- unsupported (101) nanosheet comprising 5 cationic layers of t-Hf0.5Zr0.5O2 (P42/nmc), cations ordered in alternating Hf and Zr planes, 5 H2O added to each face of the 45 Å² surface cell, Miller indices for a 3.6 × 3.6 × 5.2 Å cell: r2SCAN+rVV10 (remark: not checked against measurements; some molecules are loosely bound and turn easily; sensitive to the arrangement of H) Δd_1,2/d_bulk (cation layers counted from the higher-vacuum-level face) 1.9 %, Δd_2,3/d_bulk (cation layers counted from the higher-vacuum-level face) 1.0 %, Δd_3,4/d_bulk (cation layers counted from the higher-vacuum-level face) 0.7 %, Δd_4,5/d_bulk (cation layers counted from the higher-vacuum-level face) 1.2 %